orthorhombic SrCa2In2Ge (space group Cmcm) | r2SCAN | mean Bader effective charge Q_B of Sr 1.31 e | mean Bader effective charge Q_B of Ca 1.37 e | mean Bader effective charge Q_B of In -1.17 e | mean Bader effective charge Q_B of Ge -1.70 e
Au2HfIn (space group Fm-3m) | r2SCAN | density of states at the Fermi level with spin-orbit coupling 0.28 per eV per atom
monoclinic Cs6Ho21Te34Cl (space group C2/m) | r²SCAN+rVV10 (remark: 4f levels left out) | distance to the convex hull 0.0 meV per atom | mass per unit volume 6.39 g/cm³
ScNiIn2 (space group Cmcm) | r2SCAN | single-crystal elastic constant C44 60.3 GPa | single-crystal elastic constant C55 83.6 GPa | single-crystal elastic constant C66 37.9 GPa
monoclinic Cu4NiGe2S7 (space group C2) | HSE06 | calculated E_g (direct) 1.31 eV
triclinic (H3O)VF6 (space group P-1) | r²SCAN+rVV10 | calculated E_g (direct) 3.56 eV
Ba2InAsTe5 (space group Cmc21) | r²SCAN+rVV10 | modulus of the arsenic nuclear quadrupole coupling e²Qq/h 66.8 MHz | highest-frequency As NQR line 34.7 MHz
orthorhombic YFe5Ga7 (space group Imm2) | r2SCAN | calculated bandgap energy 0.00 eV
rhombohedral Ba2PdAuAl6 (space group R-3m) | r2SCAN | Al 3p orbital occupancy per atom 2.4 | E_F-referenced center of mass of the occupied Al 3p partial DOS -3.19 eV
tetragonal Hf3Si (space group I4/mmm) | r2SCAN | Re(ε) at 633 nm -0.90 | imaginary dielectric function ε_2(633 nm) 20
monoclinic PbMgCrCl6 (space group Cc) | r²SCAN+U+rVV10 | cell volume per atom 24.9 A^3/atom
tetragonal Mg4Pt15Sn (space group P4/mmm) | r2SCAN | lightness in the CIE L*a*b* color space 84 | redness (a*) -2 | CIE b* 0.00 | CIELAB chroma 2